DFT results

r²SCAN gives BiMnO3 in Pm-3m a density of states within about 0.2 eV of the Fermi level of 0.167 states/eV per atom, a spin polarisation near the Fermi level of 37.87 % and a largest spin moment on one atom of 3.401 μB. Measurements on BiMnO3 (monoclinic perovskite, C2) find an ordered moment of 3.2 μB (for Mn, 20 K, neutron powder diffraction).
optPBE-vdW predicts that Al5Ag3 in Cm (+2% biaxial strain parallel to (001)) has a density of states within about 0.2 eV of the Fermi level of 0.297 states/eV per atom.
revTPSS predicts that Al3LaMg4 in P4/mmm has a density of states within about 0.2 eV of the Fermi level of 0.392 states/eV per atom.
vdW-DF-C09 gives Pd3Sc2Y in P4/mmm (-0.8% biaxial strain parallel to (001)) a density of states within about 0.2 eV of the Fermi level of 0.683 states/eV per atom.
HSE12s predicts that Ir2ZnGe in Fm-3m has a density of states within about 0.2 eV of the Fermi level of 0.184 states/eV per atom and a mean Fermi velocity of 4.633 10⁵ m/s.
r²SCAN+rVV10 gives CuAgNiCo in Pmm2 a density of states within about 0.2 eV of the Fermi level of 0.672 states/eV per atom, a mean Fermi velocity of 4.021 10⁵ m/s, a spin polarisation near the Fermi level of -57.65 % and a largest spin moment on one atom of 2.050 μB.
OFR2 predicts that PtFeBa2O6 in Fm-3m (-0.8% biaxial strain parallel to (110)) has a density of states within about 0.2 eV of the Fermi level of 0.476 states/eV per atom, a spin polarisation near the Fermi level of -27.98 % and a largest spin moment on one atom of 3.688 μB.
LDA predicts that CuPdCoFe3 in P3m1 has a density of states within about 0.2 eV of the Fermi level of 0.776 states/eV per atom, a spin polarisation near the Fermi level of -34.90 %, a largest spin moment on one atom of 2.538 μB, a magnetocrystalline anisotropy (positive for an easy axis) of -0.044 meV/atom, a magnetocrystalline anisotropy per volume (positive for an easy axis) of -0.613 MJ/m³ and an orbital moment of the most magnetic element of 0.059 μB.